First-principles data

- InGa3Se4 in Cm, sheet, 2 layers: DFT-LDA (remark: doubtful) CBM depth below vacuum 4.26 eV
- ferruccite (NaBF4), (001) slab, 10.4 Å slab: GGA-PBE CBM depth below vacuum 1.73 eV
- Li2Te, film, in (111) orientation,, ≈11 Å thick, Li → In substitution at the outermost Li sites: GGA-PBE CBM depth below vacuum 2.78 eV
- BiSb3Se2Te4, neutral Se vacancy (next to 1 Bi and 5 Sb) in a sheet, 20-atom cell: revPBE CBM depth below vacuum 4.07 eV
- Ga4Al2Sb3As3 in Cm, (010) surface, 6.3 Å film: GGA-PBEsol CBM depth below vacuum 4.84 eV
- monoclinic AlNbO4 in C2/m, (100) surface, 11.6 Å film: GGA-PBEsol CBM depth below vacuum 4.37 eV
- orthorhombic ZnAl2P2I2 in Fmm2, freestanding sheet, 2-layer: DFT-LDA (remark: doubtful) CBM depth below vacuum 4.16 eV
- monoclinic MgZn3O4 in Cm, (010) slab, 4.9 Å slab: r2SCAN meta-GGA CBM depth below vacuum 3.63 eV
- orthorhombic Ta2O5 in Pmmn, (010) slab, 19.5 Å slab: GGA-PBEsol CBM depth below vacuum 4.73 eV; vs experimental value: Ta2O5 (phase not stated): electron affinity 3.3 eV
- Hf2ZrS6, sheet: PW91 CBM depth below vacuum 5.23 eV
- orthorhombic Ga3As2Sb in Imm2, (010) slab, 12.3 Å slab: GGA-PBEsol CBM depth below vacuum 4.04 eV
- SiGe5P6, sheet: r2SCAN meta-GGA (remark: doubtful: the result may have an error that comes from the set-up or the analysis) CBM depth below vacuum 4.07 eV
- Zr4Se4Te3S, freestanding sheet: GGA-PBE (remark: doubtful) CBM depth below vacuum 4.94 eV
- trigonal Cd3S2Se in P3m1, (11-20) slab, 8.5 Å slab: r2SCAN meta-GGA CBM depth below vacuum 4.23 eV
- corundum-type In2O3, (0001) slab, 9.7 Å slab: GGA-PBE CBM depth below vacuum 5.01 eV; vs experimental value: In2O3 (Ia-3): electron affinity 4.5 eV
- orthorhombic K2PtS2 in Immm, (010) slab, 10.3 Å slab: DFT-LDA CBM depth below vacuum 4.09 eV
- trigonal ZrSn3Se8 in P-3m1, freestanding sheet, 2-layer: HSE06 hybrid DFT CBM depth below vacuum 5.65 eV
- orthorhombic BaS2 in Cmcm, (001) slab, 9.0 Å slab: RPBE CBM depth below vacuum 2.83 eV
- HfS3 in P21/m, sheet, 1 layer: HSE06@PBE CBM depth below vacuum 4.44 eV
- TiO2 in P6222, (11-20) surface, 9.5 Å film: r²SCAN+D3(BJ)-ATM CBM depth below vacuum 4.16 eV; vs experimental value: TiO2 (rutile, P42/mnm): electron affinity 4 eV (single crystal, derived from Au barrier height, assuming effective mass 9 m0, Au Schottky barrier)
- SiSe2 in I-42d, (110) surface, 8.5 Å film: GGA-PBE CBM depth below vacuum 4.30 eV
- CuPt-ordered In2AsSb, (11-20) slab, 4.5 Å slab: HSE06 hybrid DFT CBM depth below vacuum 3.36 eV
- rhombohedral Cs2ClBr in R-3m, (10-10) slab, 8.9 Å slab: GGA-PBE CBM depth below vacuum 1.95 eV
- InGaPAs in R3m, (11-20) surface, 6.1 Å film: WC CBM depth below vacuum 4.65 eV